Simulation summary

At the DFT-HSE06 level, a (110)-oriented film of Au₂MnMg (≈9-Å-thick layer) shows a calculated E_g of 0.00 eV.
According to TM, an atomically thin sheet of monoclinic TaHf₂Se₃Te₃ [Cm] (1L nanosheet) has a DOS within ~0.2 eV of E_F of 0.400 states/eV per atom.
According to DFT-PBEsol, rhombohedral NbAg₆SbSe₆Te₂ [R3m] has an average volume per atom of 31.3 Å³ per atom.
At the DFT-r2SCAN level, tetragonal PbSn₃ [I4̄2d] shows a DOS within ~0.4 eV of E_F of 0.481 states/eV per atom and an enthalpy of mixing ΔH_mix with respect to pure I41/amd tin and I41/amd lead of 5.848 meV per atom.
According to DFT-HSE06, Ge substituting for Ga (site 2 of 2) in InGa4As2Sb3 [F222] (1 in 12) has a calculated gap between the highest occupied and lowest unoccupied levels of 0.000 eV.
At the SOGGA level, a neutral Te monovacancy (next to 2 Cd and 2 Zn) in monoclinic ZnCd₅Se₄Te₂ [Cm] (pure-element reservoirs, 36-atom supercell) (remark: doubtful: it includes the strain energy of another functional's geometry) shows a ΔE_f of 2.65 eV.
At the HSEsol level, a (100) film of Ca4GeS5 (about 9 Å thick (on the ordered crystal's own axes), with Zn for the outermost Ca) shows a calculated minimum direct band gap of 3.196 eV.
At the AM05 level, the (111) facet of cubic ZnCu₃ [Pm3̄m] (slab thickness = 6.3 Å) shows a work function φ of 4.63 eV.
According to HSE12s, a neutral C interstitial in tetragonal TiTe [P4/nmm] (32-site supercell) has a DOS within ~0.4 eV of E_F of 0.504 states/eV per atom.
According to SevenNet-l3i5 (machine-learned potential), I replacing S in stannite SnZnAg₂S₄ (1 out of 16) has a substitution energy E_sub of 0.28 eV.
According to DFT-r2SCAN, orthorhombic Cu₅Pd [Cmmm] has a DOS within ~0.2 eV of E_F of 0.291 states/eV per atom.
At the DFT-PBEsol level, the (101̄0) facet of hexagonal PbZnYb [P6₃mc] (slab thickness = 4.1 Å) (remark: doubtful) shows a DOS within ~0.2 eV of E_F of 1.589 states/eV per atom.
According to SOGGA, a neutral Zn interstitial in MgZn3S2Se2 [P3m1] (64-atom cell) (remark: doubtful) has a total magnetization of the cell of 0.190 μB and a largest single-site spin moment (m_max) of 0.046 μB.
At the DFT-HSE06 level, orthorhombic Cd₂BeTe₃ [Cmc2₁] shows an electron band mass of 0.14 m₀.
According to vdW-DF2, monoclinic ordered CrGaSe₀.₅S₂.₅ [Cm] has an orientationally averaged effective hole mass (harmonic average) of 2.595 m₀, a largest single-site spin moment (m_max) of 2.919 μB and a mixing enthalpy with respect to Cmc21 CrGaSe₃ and Cmc21 CrGaS₃ of 5.492 meV per atom.
According to DFT-r2SCAN, the (101̄0) facet of trigonal Cu₅Ni [P3̄m1] (slab thickness = 6.5 Å) has a surface formation energy of 1.91 J/m2.
At the DFT-r2SCAN level, monoclinic ordered Hf₀.₅Ti₀.₅VO₄ [Pm] shows an average volume per atom of 17.0 Å³ per atom.
According to DFT-r2SCAN, a neutral C interstitial in tetragonal Pd₉FeZr₂ [P4/mmm] (24-site supercell) (remark: doubtful: the average over energy may be far from the value at the Fermi level itself, and can even change the other way) has a DOS within ~0.4 eV of E_F of 0.324 states/eV per atom.
At the DFT-PBEsol level, orthorhombic Ga₃Zn₆Au₃SrBa₂ [Fmm2] shows a DOS within ~0.4 eV of E_F of 0.494 states/eV per atom and a mixing enthalpy with respect to I4mm BaAuZn₂Ga and I4mm SrAuZn₂Ga of 1.491 meV per atom.
According to r²SCAN+rVV10, Sc4Cu4PO7 [P-6m2] (middle pair) has a total magnetization of the cell of 1.986 μB and a largest single-site spin moment (m_max) of 0.275 μB.
According to HSE12s, 6R-TaS₂ has a DOS within ~0.4 eV of E_F of 0.442 states/eV per atom.
At the r²SCAN+SOC level, the (101) facet of tetragonal AlZr₄As [P4/mcc] (slab thickness = 6.3 Å) shows a work function φ of 3.51 eV.
According to DFT-r2SCAN, a neutral Ti vacancy (site 2 of 2) in HfTi4C5 [C2/m] (30-atom cell, from the pure elements) has a ΔE_f of 9.35 eV.
At the SevenNet-0 (machine-learned potential) level, the (100) surface of BaH2TeO2F4 [Pmn21] (12.3 Å film) shows a surface formation energy of 0.21 J/m2.
At the HSEsol level, the (100) facet of orthorhombic GaPdMg [Pnma] (slab thickness = 5.8 Å) shows a DOS within ~0.2 eV of E_F of 0.391 states/eV per atom.
According to DFT-HSE06, a neutral Si vacancy (site 6 of 9) in SnGe2Si13 [Cm] (32-atom cell, from the pure elements) (remark: doubtful: it includes the strain energy of another functional's geometry) has a ΔE_f of 2.23 eV.
According to r²SCAN+D3(BJ), In3GaTeSe3 [Pm] has a lattice parameter a of 6.985 Å, a b lattice parameter of 4.040 Å, a lattice parameter c of 8.790 Å, a calculated density of 5.400 g/cm³, an average nearest-neighbor distance ⟨d_NN⟩ of 2.598 Å and a ∠(a, c) of the conventional cell of 105.1 °.
At the revTPSS level, the (100) facet of orthorhombic Ir₂NbYSb₂ [Pmn2₁] (slab thickness = 8.9 Å) (remark: doubtful: it includes the strain energy of another functional's geometry) shows a surface formation energy of 1.67 J/m2.
At the DFT-PBEsol level, a neutral Se vacancy (next to 3 Ag, 1 As and 2 Sn) in Ag2SnAsSe4 [P1] (32-atom cell) shows a DOS within ~0.4 eV of E_F of 0.298 states/eV per atom.
According to DFT-PBEsol, the (11-20) surface of Cd2Zn3STe4 [R3m] (6.5 Å film) has an ionisation energy of 5.40 eV.
According to rev-vdW-DF2, Sc replacing Nb in layered NbLiO₂ (1 out of 8) (remark: doubtful) has a total magnetization of the cell of 0.123 μB and a largest single-site spin moment (m_max) of 0.023 μB.
According to DFT-r2SCAN, Ni replacing Co in cubic CoRhV₆ [Pm3̄] (1 out of 4) has a DOS within ~0.4 eV of E_F of 0.947 states/eV per atom.